DFT results

Within HSE06@PBE, Li2TaNbO6 (R3) is found to have a computed band gap of 5.44 eV.